Crystal; System; Functional; Remark; ²H nuclear quadrupole coupling constant C_Q (mean absolute value, 63 sites) [MHz]; Lowest absolute value of C_Q(²H) across 63 sites [MHz]; Unsigned quadrupolar coupling C_Q of the ²H nucleus, greatest value among 63 sites [MHz]; 1σ dispersion in the magnitude of C_Q (e²qQ/h) for ²H over 63 sites [MHz]; Size of the quadrupole coupling C_Q of ²H (mean over the 4 sites where it's bonded to 1 Ga) [MHz]; Size of the quadrupole coupling C_Q of ²H (mean over the 15 sites where it's bonded to 1 Ga and 1 Zn) [MHz]
glassy InGaZnO4; H on metal at interstitial H (charge -1); r²SCAN; "such values missed their lab check, which had only other elements; a learned potential made the glass; some sites aren't minima in HSE06; some sites include a lasting rearrangement of the glass; most sites probably have a lower form"; 0.062; 0.024; 0.105; 0.017; 0.073; 0.065